Computed values

Crystal & Space group & Case & Theory & Harmonic mean of the directional hole effective masses [m_0] & Hill shear modulus [GPa] & E_Hill [GPa] & Single-crystal elastic constant C11 [GPa] & Single-crystal elastic constant C12 [GPa] \\
\hline
trigonal Zr2N2S & No. 164 & (0001) in-plane biaxial strain of -1% & PBEsol & 0.407 & 86.05 & 222.8 & 306.3 & 163.9 \\